Computed values

Task: estimate the r²SCAN+rVV10 result for B2 cobalt aluminide (210).
Answer: surface energy σ 2.94 J/m²

Q: What does r²SCAN+U give for the (01-12) surface of NiSn(BO3)2 [R-3]?
A: The surface energy σ is 1.17 J/m².